Computed values

Ba4N2HBr (space group R-3m), (11-20) surface, 6.0 Å film by r²SCAN → electron affinity 1.3 eV
CuS2C2O6F6 (space group P-1, triclinic), two-dimensional (2D) nanosheet, 1 ML by r2SCAN+D3(BJ) → electron affinity 5.9 eV
Ge2Si2C (space group Cm), (010) surface, 3.6 Å film by r2SCAN+rVV10 → electron affinity 4.2 eV
(11-20)-oriented ZnSe surface (space group R3m, rhombohedral), t_film = 6.0 Å by LDA → electron affinity 3.8 eV; vs experiment: ZnSe (cubic, F-43m): electron affinity = 4.09 eV
CsHSe, (100)-oriented film, roughly 10 angstroms thick, using the ordered phase's crystallographic axes, outermost cesium atoms replaced by sodium by PBEsol+D3(BJ) → electron affinity 2.1 eV
(100)-oriented AgLaOSe surface (space group P4/nmm, tetragonal), t_film = 10.2 Å by HSE06 → electron affinity 2.5 eV
(100)-oriented HgCd4SSe4 surface (space group Imm2, orthorhombic), t_film = 8.6 Å by vdW-DF2 → electron affinity 5.0 eV
AlB2P2As (space group C2), (100) surface, 5.1 Å film by HSE06 → electron affinity 4.7 eV